Simulation summary

* C₁₄H₁₀N₂NiO₄S₄ (P1̄, No. 2): r2SCAN+rVV10 elastic constant (C24) -4.9 GPa, elastic constant (C25) -4.2 GPa, elastic constant (C26) -1.1 GPa, elastic constant (C34) -24.3 GPa, elastic constant (C35) -38.4 GPa, elastic constant (C36) 16.7 GPa
* Y₂MnS₄ (Cmc2₁, No. 36): r²SCAN elastic constant (C11) 158 GPa, elastic constant (C12) 43.7 GPa, elastic constant (C13) 44.7 GPa, elastic constant (C22) 112 GPa, elastic constant (C23) 57.1 GPa, elastic constant (C33) 124 GPa
* Ag₂GeTe₃ (Cmc2₁, No. 36): r2SCAN+rVV10 elastic constant (C11) 65.1 GPa, elastic constant (C12) 38.4 GPa, elastic constant (C13) 33.0 GPa, elastic constant (C22) 65.7 GPa, elastic constant (C23) 32.5 GPa, elastic constant (C33) 76.9 GPa
* SrYAg (I4mm, No. 107): r²SCAN elastic constant (C11) 64.3 GPa, elastic constant (C12) 19.0 GPa, elastic constant (C13) 22.7 GPa, elastic constant (C33) 58.8 GPa, elastic constant (C44) 17.9 GPa, elastic constant (C66) 19.7 GPa
* HfAuSi (C2/m): r²SCAN elastic constant (C11) 257 GPa, elastic constant (C12) 120 GPa, elastic constant (C13) 111 GPa, elastic constant (C22) 243 GPa, elastic constant (C23) 146 GPa, elastic constant (C33) 229 GPa
* C7H5F2NO (P21): r2SCAN+rVV10 elastic constant (C11) 30.4 GPa, elastic constant (C12) 9.6 GPa, elastic constant (C13) 9.4 GPa, elastic constant (C22) 30.7 GPa, elastic constant (C23) 9.8 GPa, elastic constant (C33) 16.9 GPa
* HfNi₂Ir (P4/mmm, No. 123): r²SCAN elastic constant (C11) 345 GPa, elastic constant (C12) 200 GPa, elastic constant (C13) 165 GPa, elastic constant (C33) 282 GPa, elastic constant (C44) 141 GPa, elastic constant (C66) 141 GPa
* Ta₃Br₇ (Cmce, No. 64): r2SCAN+rVV10 elastic constant (C11) 70.7 GPa, elastic constant (C12) 10.3 GPa, elastic constant (C13) 19.5 GPa, elastic constant (C22) 24.8 GPa, elastic constant (C23) 9.2 GPa, elastic constant (C33) 41.0 GPa